{"formula": "CaS3O10", "sg": "P21/c", "xc": "r2SCAN", "c_v at 298 K [kJ/(kg K)]": 0.750}
{"formula": "β-Si3N4", "xc": "r2SCAN", "thermal expansion coefficient along the a axis at room temperature [ppm/K]": 1.0, "coefficient of linear thermal expansion (CLTE) parallel to b at room temperature [ppm/K]": 1.0, "c-axis CTE at room temperature [ppm/K]": 1.4, "measured": "linear thermal expansion coefficient = 3.23 10⁻⁶/K (β, in the basal plane, 273 to 1273 K), linear thermal expansion coefficient = 3.37 10⁻⁶/K (β, hexagonal, along c)"}
{"formula": "strontium copper zirconium selenide Sr2Cu2ZrSe5", "sg": "No. 12", "xc": "r2SCAN", "r.m.s. amplitude of vibration of strontium parallel to the a axis at 298 K [Å]": 0.123, "√⟨u_b²⟩ of Sr at 298 K [Å]": 0.096, "rms displacement of Sr along c at 298 K [Å]": 0.165, "r.m.s. amplitude of vibration of copper parallel to the a axis at 298 K [Å]": 0.120, "√⟨u_b²⟩ of Cu at 298 K [Å]": 0.130, "rms displacement of Cu along c at 298 K [Å]": 0.119}
{"formula": "yttrium tantalum oxide Y3TaO7", "sg": "No. 2", "case": "at 300 K", "xc": "r2SCAN", "50% thermal conductivity accumulation frequency at 100 nm grain size [1/cm]": 68, "90% thermal conductivity accumulation frequency at 100 nm grain size [1/cm]": 335}
{"formula": "AlB2-type MgB2", "xc": "r2SCAN", "remark": "In frozen waves, with the same functional and other k-points, the mode nearest to the one at 526 cm⁻¹ lies at 547, so that frequency is doubtful", "percent change in lattice parameter a per 1% change in volume": 0.27, "percent change in lattice parameter c per 1% change in volume": 0.47}
{"formula": "CrVO4-type VPO4", "xc": "r2SCAN+U", "avg. on-site spring constant k of V [N/m]": 315, "avg. on-site spring constant k of P [N/m]": 969, "avg. on-site spring constant k of O [N/m]": 351}
{"formula": "Ca3SeO6", "sg": "No. 148", "xc": "r2SCAN", "Se–O nearest-neighbor distance [Å]": 1.81, "Ca–O nearest-neighbor distance [Å]": 2.29}
{"formula": "ordered GaSb0.5P0.5", "sg": "No. 122", "case": "conduction electrons", "xc": "HSE06 + spin-orbit coupling", "peak relaxation-time-normalized power factor at room temperature with S at least 100 μV K⁻¹ in absolute value [×10¹⁰ W/(m K² s)]": 23}
{"formula": "scandium chromium oxide ScCrO3", "sg": "No. 62", "case": "at 300 K", "xc": "r2SCAN+U", "wavenumber below which vibrational modes carry 50% of the heat current [1/cm]": 92, "wavenumber below which vibrational modes carry 90% of the heat current [1/cm]": 329}
{"formula": "La2O2Te", "sg": "No. 194", "xc": "r2SCAN", "one-dimensional r.m.s. amplitude of vibration of lanthanum atoms at 0 K [Å]": 0.033, "one-dimensional r.m.s. amplitude of vibration of oxygen atoms at 0 K [Å]": 0.061, "one-dimensional r.m.s. amplitude of vibration of tellurium atoms at 0 K [Å]": 0.037}
{"formula": "hexagonal TaSi2", "xc": "r2SCAN", "thermal expansion coefficient along the a axis at room temperature [ppm/K]": 7.2, "coefficient of linear thermal expansion (CLTE) parallel to b at room temperature [ppm/K]": 7.2, "c-axis CTE at room temperature [ppm/K]": 7.1, "measured": "linear thermal expansion coefficient = 8.9 10⁻⁶/K (hexagonal, in the basal plane, 293 to 1273 K), linear thermal expansion coefficient = 8.8 10⁻⁶/K (hexagonal, along c)"}
{"formula": "PbFe2(AsO4)2(OH)2", "sg": "No. 12", "xc": "r2SCAN+U and HSE06", "static ε_r": 18.0}